| Formula | Symmetry | System | Method | Remark | log₁₀ of the fluorine self-diffusion coefficient (or its upper limit) from molecular dynamics with a universal machine-learning potential at 600 K with 2% of F sites vacant [cm²/s] | log σ_ion (or upper bound) for F from uMLIP MD at T = 600 K and 2% F-site vacancy concentration [S/cm] |
|---|---|---|---|---|---|---|
| CsBaF₃ | No. 161 | element: F, temperature: 600, vacancies: 2 | PET-MAD, by classical dynamics | an upper limit | -6.53 | -1.42 |